First-principles data

Ti$_{2}$ReB$_{2}$ (space group P4/mbm, #127), neutral rhenium monovacancy (V$_{Re}$), 30-atom cell by DFT (PBEsol) → DOS within ~0.4 eV of E$_{F}$ 0.412 states/eV per atom
ScSn$_{3}$ (space group P6$_{3}$/mmc, #194), neutral scandium monovacancy (V$_{Sc}$), 24-atom cell by DFT (PBEsol) → DOS within ~0.4 eV of E$_{F}$ 0.559 states/eV per atom
Pd2GeSi (space group Pmn21), Sb substituting for Ge, under -3% of biaxial strain in the (010) plane (on the ordered crystal's own axes), 25% Sb by DFT (PBEsol) → DOS within ~0.4 eV of E$_{F}$ 0.288 states/eV per atom
TiMoN$_{2}$ (space group P$\bar{6}$m2, #187), neutral nitrogen monovacancy (V$_{N}$), 36-atom cell by DFT-LDA → DOS within ~0.4 eV of E$_{F}$ 0.422 states/eV per atom
Ta2Nb3VN6 (space group P3) by BLYP → DOS within ~0.4 eV of E$_{F}$ 0.246 states/eV per atom, mixing enthalpy with respect to P$\bar{6}$ Ta$_{5}$VN$_{6}$ and P$\bar{6}$ Nb$_{5}$VN$_{6}$ 4.066 meV per atom
GeSSe (space group P3m1, #156), neutral sulfur monovacancy (V$_{S}$) (site 2 of 2), 24-atom cell by r2SCAN+rVV10 → DOS within ~0.4 eV of E$_{F}$ 0.168 states/eV per atom
IrPtSi$_{2}$ (space group Pmc2$_{1}$, #26) by DFT (PBEsol) → DOS within ~0.4 eV of E$_{F}$ 0.172 states/eV per atom
HfNb$_{2}$CN$_{2}$ (space group P$\bar{3}$m1, #164) by WC → DOS within ~0.4 eV of E$_{F}$ 0.366 states/eV per atom
Ti$_{6}$AgAu (space group Fm$\bar{3}$m, #225), neutral silver monovacancy (V$_{Ag}$), 32-atom cell by DFT (PBEsol) → DOS within ~0.4 eV of E$_{F}$ 1.658 states/eV per atom
Si$_{5}$C$_{4}$Ge (space group I$\bar{4}$m2, #119), phosphorus atom occupying a carbon lattice site (P$_{C}$) (site 1 of 2), 25% P by DFT (PBEsol) → DOS within ~0.4 eV of E$_{F}$ 0.117 states/eV per atom
CoNi2Si6 (space group P-3m1), Au substituting for Co, 1 in 4 by DFT (PBE) → DOS within ~0.4 eV of E$_{F}$ 0.272 states/eV per atom
AgCuIn4 (space group I422), neutral Ag vacancy, 24-atom cell by DFT (PBE) → DOS within ~0.4 eV of E$_{F}$ 0.416 states/eV per atom
TiMoS2Se2 (space group P3m1), neutral S-on-Se antisite (next to 3 Ti), 24-atom cell by GFN1-xTB (tight binding) (remark: doubtful: it relaxed to a cell whose proportions differ from the given one's by over 8%) → DOS within ~0.4 eV of E$_{F}$ 0.544 states/eV per atom
Li$_{3}$In (space group Fm$\bar{3}$m, #225), cadmium atom occupying a lithium lattice site (Cd$_{Li}$) (next to 8 Li), 1 in 24 by DFT (PBEsol) → DOS within ~0.4 eV of E$_{F}$ 0.377 states/eV per atom
ZrTiC$_{2}$ (space group R$\bar{3}$m, #166) by WC → DOS within ~0.4 eV of E$_{F}$ 0.171 states/eV per atom
Mn$_{2}$RuPtP$_{2}$ (space group Pmn2$_{1}$, #31), cobalt atom occupying a manganese lattice site (Co$_{Mn}$) (3-fold site), 12.5% Co by r2SCAN meta-GGA → DOS within ~0.4 eV of E$_{F}$ 0.372 states/eV per atom, spin polarization around the Fermi energy -23.29 %, net spin magnetisation per cell 23.69 μ_B, maximum site-projected spin moment 3.392 μ_B
TiNbLi$_{2}$ (space group P4/mmm, #123) by DFT (PBEsol) → DOS within ~0.4 eV of E$_{F}$ 0.764 states/eV per atom, highest zone-center phonon frequency of the computed cell 476.0 cm^-1
TiNi4As2 (space group P42/mnm) by DFT-LDA → DOS within ~0.4 eV of E$_{F}$ 0.802 states/eV per atom
HfTa$_{2}$C$_{3}$ (space group P$\bar{3}$m1, #164), neutral hafnium monovacancy (V$_{Hf}$), 24-atom cell by DFT-LDA → DOS within ~0.4 eV of E$_{F}$ 0.261 states/eV per atom
RhPtO$_{4}$ (space group Cmmm, #65) by optB86b-vdW → DOS within ~0.4 eV of E$_{F}$ 0.600 states/eV per atom
L21 ScCu$_{2}$In, platinum atom occupying a copper lattice site (Pt$_{Cu}$), 1 in 16 by DFT (PBE) → DOS within ~0.4 eV of E$_{F}$ 0.384 states/eV per atom
TiCrP (space group P-62m) by DFT (PBEsol) → DOS within ~0.4 eV of E$_{F}$ 0.575 states/eV per atom
AlB2-type TiB2 (space group P6/mmm), V substituting for Ti, 1 in 8 by r2SCAN meta-GGA → DOS within ~0.4 eV of E$_{F}$ 0.181 states/eV per atom
WNbS3Te (space group P3m1), Cl substituting for S (site 2 of 3), 1 in 12 by PBE+D3(BJ) (remark: doubtful) → DOS within ~0.4 eV of E$_{F}$ 0.623 states/eV per atom
FeNiTlTe2 (space group F222) by DFT-LDA → DOS within ~0.4 eV of E$_{F}$ 0.911 states/eV per atom, spin polarization around the Fermi energy -22.35 %, maximum site-projected spin moment 2.236 μ_B
ScPtIn (space group P31m), neutral In-on-Sc antisite, 27-atom cell by DFT (PBEsol) → DOS within ~0.4 eV of E$_{F}$ 0.524 states/eV per atom
TiCoSi (space group P31m), Bi substituting for Si (next to 3 Co and 6 Ti), 1 in 9 by r2SCAN meta-GGA → DOS within ~0.4 eV of E$_{F}$ 0.667 states/eV per atom
TiZrN$_{2}$ (space group P4/mmm, #123), neutral hydrogen interstitial (H$_{i}$), 32-atom cell by DFT (PBEsol) → DOS within ~0.4 eV of E$_{F}$ 0.408 states/eV per atom
Zr$_{2}$SiGe (space group P2$_{1}$/m, #11), niobium atom occupying a zirconium lattice site (Nb$_{Zr}$) (next to 3 Ge and 4 Si), 25% Nb by BLYP → DOS within ~0.4 eV of E$_{F}$ 0.403 states/eV per atom
Mn$_{2}$CoNi (space group Pmmm, #47) by DFT (PBEsol) → DOS within ~0.4 eV of E$_{F}$ 1.492 states/eV per atom
NbW2ReS8 (space group Pmm2) by DFT-LDA → DOS within ~0.4 eV of E$_{F}$ 0.349 states/eV per atom
δ-NbNi$_{3}$, tantalum atom occupying a niobium lattice site (Ta$_{Nb}$), 1 in 8 by optB88-vdW → DOS within ~0.4 eV of E$_{F}$ 0.651 states/eV per atom